Computed values

formula  symmetry  case  theory  remark  ΔE<sub>sub</sub> [eV]
ZrInSb<sub>2</sub>  Amm2  Y<sub>Zr</sub> center, site fraction 1/6  MS-PBEl  doubtful: it includes the strain energy of another functional's geometry  -0.66
HfTaS3Se  -  point defect Fe_Ta in a sheet, 1 in 6  DFT-PBEsol  -  1.93
Sc<sub>6</sub>PTe<sub>3</sub>Se<sub>2</sub>  C2/m  Mo<sub>Sc</sub> center (site 2 of 2), site fraction 1/18  DFT-r2SCAN  -  3.67
Sr2MnTe2F2  P-4m2  Bi substituting for Mn, 1 in 4  r2SCAN+rVV10  doubtful: it includes the strain energy of another functional's geometry  2.66
CaYPt<sub>4</sub>Sn<sub>2</sub>  P-6m2  Au<sub>Pt</sub> center (next to 3 Ca, 4 Pt, 3 Sn and 1 Y), site fraction 1/16  PET-OMAD-S (machine-learned potential)  -  0.36
Sc4C2SSe  P-6m2  P substituting for C, 1 in 8  MACE-MPA-0 (machine-learned potential)  -  -1.26
Mg<sub>2</sub>Ir<sub>2</sub>Si  C2/m  Au<sub>Ir</sub> center, site fraction 1/12  PET-MAD-S 1.6 (machine-learned potential)  -  0.97
LiAgAl<sub>2</sub>Se<sub>4</sub>  I-42m  Hg<sub>Ag</sub> center, site fraction 1/5  DFT-r2SCAN  doubtful: a missing or small moment may come from starting with too little spin, or none  1.49